First-principles data

* Zr2Ta3WC6 in P-3m1, neutral O interstitial, 36-atom cell, from the pure elements: BEEF-vdW (remark: doubtful: it includes the strain energy of another functional's geometry) formation energy 1.60 eV
* BaAu2Sn in R-3m, (10-10)-oriented surface, 8.2-Å-thick slab: HSE06 density of states within about 0.2 eV of the Fermi level 0.266 states/eV per atom
* TaNb3Co8Ga4 in Pm-3m: BEEF-vdW (remark: doubtful: it includes the strain energy of another functional's geometry) energy of mixing from TaCo2Ga and NbCo2Ga in the Fm-3m structure -0.548 meV/atom
* La3AuZn2 in P4/mmm, (110) surface, 5.3 Å film: r²SCAN+SOC (remark: doubtful: it includes the strain energy of another functional's geometry) surface energy 0.89 J/m²
* IrCoCu2Al6 in P3m1, Mn at the Ir position (Mn_Ir), 1 in every 4 substituted: r²SCAN+rVV10 substitution energy 2.98 eV
* Sc3Zr in P4/mmm, (110)-oriented surface, 6.8-Å-thick slab: PET-OMat-S (machine-learned potential) surface energy 1.08 J/m²
* In6Ga2TeSe7 in Cm, sheet, 1 layer: r²SCAN+D3(BJ) formation energy -0.57 eV per atom
* UB2O6 in C2/c, sheet, 1 layer: r²SCAN+D4 electron affinity 5.35 eV
* CsBr2 in I4/mmm, (110)-oriented surface, 3.4-Å-thick slab: WC surface energy 0.12 J/m²
* MgAl2Se4 in R-3m: HSE03+SOC theoretical smallest direct gap 1.811 eV, hole mass (harmonic mean over directions) 0.670 m_e
* Y5Zn in P4/mmm, (110) surface, 10.0 Å film: vdW-DF-C09 density of states within about 0.2 eV of the Fermi level 1.512 states/eV per atom
* Pd2TlSe3 in P-3m1, Ge substituting for Tl, 1 in 6: r2SCAN lattice constant a 7.424 Å, lattice constant c 5.892 Å, mean distance from the doped site to its 6 nearest neighbours 2.943 Å, change in volume per atom -1.118 %